Relaxed structures from a DFT study of perovskite BaZrO3 with 1 Zr for Ba and 1 Ba vacancy in 8 formula units; lowest arrangement found, stress-free

They can include metastable forms, forms that only their symmetry keeps from distorting, and reference structures, such as a clean host or a free molecule. Many lattices were held, and may come from another functional. Learned potentials proposed many of the starting structures, and made any amorphous part.

A crystal, started in the perovskite structure (Ba2Zr3O8), relaxed in PBEsol with the lattice free:
{"group": "Pmm2", "cell": {"a": 8.194, "b": 8.265, "c": 8.327}, "sites": [["Ba", "1a", 0, 0, 0.5338], ["Ba", "1b", 0, 0.5, 0.5018], ["Ba", "1b", 0, 0.5, 0.9807], ["Ba", "1c", 0.5, 0, 0.0017], ["Ba", "1c", 0.5, 0, 0.5026], ["Ba", "1d", 0.5, 0.5, 0.5102], ["O", "2e", 0.2406, 0, 0.2178], ["O", "2e", 0.2638, 0, 0.7577], ["O", "2f", 0.2371, 0.5, 0.7157], ["O", "2f", 0.3118, 0.5, 0.2508], ["O", "2g", 0, 0.2495, 0.7614], ["O", "2g", 0, 0.2993, 0.2241], ["O", "2h", 0.5, 0.234, 0.253], ["O", "2h", 0.5, 0.2493, 0.7074], ["O", "4i", 0.2318, 0.2382, 0.4899], ["O", "4i", 0.313, 0.3105, 0.995], ["Zr", "1d", 0.5, 0.5, 0.0798], ["Zr", "4i", 0.2452, 0.2442, 0.2466], ["Zr", "4i", 0.2545, 0.2531, 0.756]]}

A crystal, started in the perovskite structure (Ba2Zr3O8), relaxed in r2SCAN+rVV10 with the lattice free:
{"group": "Pmm2", "cell": {"a": 8.218, "b": 8.295, "c": 8.351}, "sites": [["Ba", "1a", 0, 0, 0.5289], ["Ba", "1b", 0, 0.5, 0.5012], ["Ba", "1b", 0, 0.5, 0.9811], ["Ba", "1c", 0.5, 0, 0.5016], ["Ba", "1c", 0.5, 0, 0.9993], ["Ba", "1d", 0.5, 0.5, 0.51], ["O", "2e", 0.2387, 0, 0.2198], ["O", "2e", 0.263, 0, 0.758], ["O", "2f", 0.2377, 0.5, 0.7176], ["O", "2f", 0.3117, 0.5, 0.249], ["O", "2g", 0, 0.2497, 0.7618], ["O", "2g", 0, 0.2977, 0.2253], ["O", "2h", 0.5, 0.233, 0.2537], ["O", "2h", 0.5, 0.2487, 0.71], ["O", "4i", 0.2327, 0.2393, 0.4899], ["O", "4i", 0.3127, 0.3096, 0.9952], ["Zr", "1d", 0.5, 0.5, 0.0775], ["Zr", "4i", 0.2456, 0.2441, 0.246], ["Zr", "4i", 0.2541, 0.2528, 0.7556]]}

A crystal, started in the perovskite structure (Ba2Zr3O8), relaxed in LDA with the lattice free:
{"group": "Pmm2", "cell": {"a": 8.145, "b": 8.207, "c": 8.246}, "sites": [["Ba", "1a", 0, 0, 0.5334], ["Ba", "1b", 0, 0.5, 0.5009], ["Ba", "1b", 0, 0.5, 0.9796], ["Ba", "1c", 0.5, 0, 0.0011], ["Ba", "1c", 0.5, 0, 0.5014], ["Ba", "1d", 0.5, 0.5, 0.5105], ["O", "2e", 0.2433, 0, 0.2177], ["O", "2e", 0.2641, 0, 0.7577], ["O", "2f", 0.2362, 0.5, 0.7153], ["O", "2f", 0.31, 0.5, 0.2525], ["O", "2g", 0, 0.249, 0.7613], ["O", "2g", 0, 0.2998, 0.2238], ["O", "2h", 0.5, 0.237, 0.253], ["O", "2h", 0.5, 0.2487, 0.7071], ["O", "4i", 0.2317, 0.2379, 0.4907], ["O", "4i", 0.3138, 0.3118, 0.9954], ["Zr", "1d", 0.5, 0.5, 0.0803], ["Zr", "4i", 0.2451, 0.2449, 0.2461], ["Zr", "4i", 0.2544, 0.2529, 0.7558]]}
